DFT results

Task: estimate the r2SCAN result for V_O in amorphous In-Zn-O (In:Zn = 2:1 at. ratio) (Fermi level at the conduction band minimum, against ½O2) (remark: a learned potential made the glass; not checked against measurements; some of its traps are shallow in r2SCAN, and may ionise in a larger cell).
Answer: formation energy spread (1σ) over sites at charge 0 0.40 eV

Q: What does rev-vdW-DF2 give for MoOF₂* dissociation to MoOF* + F* at the (110) surface of molybdenum (remark: this method missed its lab check)?
A: The barrier height from the adsorbed reactant to the transition state is 0.49 eV.

Q: What does scalar-relativistic Hartree-Fock give for the copper–platinum neutral-atom pair in isolation (lowest electronic state found, relative to the separate atoms) (remark: not checked against measurements)?
A: The interaction potential at an internuclear distance of 0.35 Å is 7919.4 eV, the interaction potential at an internuclear distance of 0.4 Å is 5373.1 eV, the interaction potential at an internuclear distance of 0.45 Å is 3777.1 eV, the interaction potential at an internuclear distance of 0.5 Å is 2718.4 eV, the interaction potential at an internuclear distance of 0.6 Å is 1433.1 eV and the interaction potential at an internuclear distance of 0.7 Å is 778.5 eV.

Q: What does optB88-vdW//rev-vdW-DF2 give for the elementary step Al(N(CH₃)₂)3* + TiBr₄* → Al(N(CH₃)₂)3Br* + TiBr₃* on γ-TiAl(110) with Al termination (remark: this method puts whole depositions too far uphill)?
A: The reaction energy E_rxn, non-interacting separate adsorbates is 0.20 eV.

Task: estimate the ωB97X-D3(BJ) result for gaseous TeH(SH) (name: hydrido(sulfanyl)tellurium).
Answer: Hirshfeld charge q(Te) 0.06 e, partial charge (Hirshfeld) of the lone H on central Te 0.00 e and SH group Hirshfeld charge -0.07 e

Q: What does transition-state theory on r²SCAN+rVV10 give for (cyclopentadienyl)tris(dimethylamido)hafnium adsorbed on hydroxylated (1̄11) surface of monoclinic ZrO₂, with 4.5 bridging OH groups per nm² (1.33 nm² cell) (remark: not checked against measurements; a lower, reacted state exists; includes a rearrangement of the surface)?
A: The activation energy for molecular desorption from the Arrhenius equation at 250 °C is 1.21 eV, the base-10 logarithm of the Arrhenius A factor for non-dissociative desorption in s⁻¹ at 250 °C is 22.8, the log10 k_des (k_des in s⁻¹) for desorption of the intact molecule at 150 °C is 8.5, the log10 k_des (k_des in s⁻¹) for desorption of the intact molecule at 250 °C is 11.2 and the log10 k_des (k_des in s⁻¹) for desorption of the intact molecule at 350 °C is 13.1.

Q: What does ωB97X-D3(BJ) give for the gas-phase abstraction Ni(tmeda)Cl2 + H → Ni(CH3N(CH3)CH2CHN(CH3)CH3)Cl2 + H2 (tmeda: tetramethylethylenediamine) (remark: spin-contaminated)?
A: The ΔS‡ (298 K, 1 bar, doublet path, vs. separated reactants) is -76.9 J/(mol K) and the ZPE(TS) − ΣZPE(isolated reactants) for the doublet path is -7.8 kJ mol⁻¹.

Q: What does LAK on r²SCAN geometries give for an O atom (bonded to 2 In and 1 Ga; 2.94 Å from the defect) at an O vacancy (charge 0; the missing O was bonded to 3 In; nearest metals In at 1.4 Å, In at 2.1 Å, In at 2.2 Å, In at 3.2 Å and In at 3.6 Å) in amorphous mixed oxide of indium, gallium and zinc in the atomic proportions 10:1:1 (remark: such values missed their lab check; a learned potential made the glass)?
A: The electric quadrupole coupling constant C_Q of the O-17 nucleus is 5.18 MHz.

Q: What does ωB97M-V//r²SCAN+rVV10 give for the reaction O-H* + MoO2Br2 → O-MoO2Br* + HBr at a full inhibitor layer of (dimethylamino)trimethylsilane (bound by SiMe3(NMe2) + H* → SiC3H9* + C2H7N; 2.8 per nm²), less one molecule per cell, on amorphous SiO₂ with 4.1 OH per 100 Å² of surface (1.45 nm² cell) (remark: not checked against measurements; one patch of a glass that a learned potential made; the slab has a lower form)?
A: The apparent barrier (transition state vs. separated reactants) is 0.33 eV, the reaction barrier from the adsorbed state is 0.90 eV, the shift of the transition-state energy by the inhibitor, inhibited less uninhibited surface, each at its best site is 0.31 eV, the reaction energy with the products still adsorbed, referenced to the separated reactants is -0.23 eV and the ΔE_rxn (separated reactants → separated products) is 0.12 eV.

Task: estimate the r²SCAN+rVV10 result for α-In₂Se₃-structured bilayer In₂S₃ with cation coordination 6-4-4-6 and site sequence AcBbA BcCaB from bottom to top (sites lettered from the bottom, anions in capitals) (remark: not checked against measurements; a layer's own planes slip at some shifts, so it may keep its form only by symmetry).
Answer: calculated E_gap 1.39 eV

Task: estimate the r²SCAN+rVV10 result for SiF₂ on H-precovered Ru(0001) at one monolayer, H in fcc hollows (coverage 0.99 per nm², intact) (remark: a bond of the surface opens).
Answer: surface distortion energy 1.00 eV, molecular deformation energy on adsorption 0.00 eV, interaction term of the adsorption energy, with adsorbate and surface in their deformed geometries -3.38 eV, E_c^nl contribution to E_ads -0.27 eV, ΔE_ZPE on adsorption 0.07 eV and harmonic wavenumber of the highest-frequency adsorbate mode 887 cm⁻¹

Q: What does LC-ωPBE-D3(BJ)/SMD//B3LYP-D4 give for the O–O-preserving pathway for Zr–N cleavage by H₂O₂(aq) in a Zr(OH)₃-NHZr(OH)₃ cluster representing the oxidized surface of zirconium nitride (3 further explicit waters, etchant at 1 mol/L, a path on which the metal first binds the new group) (remark: this method missed its lab check; includes the metal's uptake of water; the metal may hold too few waters; forms with a further bridge, which can be much lower, were left out)?
A: The complexation free energy at 25 °C (reactant complex minus separated reactants) is -130.2 kJ mol⁻¹, the ΔG of the first intermediate (bond unbroken, new non-aqua ligand on the metal) vs. separated reactants at 25 °C is -142.6 kJ mol⁻¹, the free energy of the second transition state (2 hydrogen transfers) with respect to the isolated reactants at 25 °C is -90.8 kJ mol⁻¹, the Gibbs energy of the 2nd intermediate with respect to the infinitely separated reactants at 25 °C (bond retained, new group other than water coordinated to the metal) is -151.2 kJ mol⁻¹, the Gibbs free energy of the third intermediate (bond intact, new non-water ligand on the metal) relative to the separated reactants at 25 °C is -154.7 kJ mol⁻¹ and the Gibbs free energy of the product complex relative to the separated reactants at 25 °C is -193.7 kJ mol⁻¹.